Calculated properties

hybrid DFT (HSE06) gives Ti_Nb in Nb₂Pd [Fmmm, no. 69] (1 in 18) a density of states within about 0.4 eV of the Fermi energy of 0.621 states/eV per atom.
HSEsol gives ditungsten boride [I4/mcm, no. 140] a density of states within about 0.4 eV of the Fermi energy of 0.411 states/eV per atom.
DFT (LDA) predicts that a neutral Xe interstitial in Y6RhIn2 [P-62m] (27-atom cell) has a density of states within about 0.4 eV of the Fermi energy of 1.103 states/eV per atom.
DFT (PBEsol) predicts that Cu substituting for Pt (site 3 of 4) in Ti2Pt9Pd [P4/mmm] (1 in 18) has a density of states within about 0.4 eV of the Fermi energy of 0.708 states/eV per atom.